First-principles data

## monoclinic ZrO2 (P21/c, #14), point defect Rh_Zr, charge 0, spin 1/2, about C1 symmetry, nucleus: Zr with 7 O at 2.07 to 2.27 Å, 3.61 Å from the atom with the most spin
r2SCAN on HSE06 geometries results
remark: hardly checked against measurements for such a metal; the isotropic part is numerically unsure by about 3 MHz; the isotropic part lacks core polarization; in a test radical the isotropic part was over 25% off the all-electron value
⁹¹Zr isotropic hyperfine coupling constant: -3.67 MHz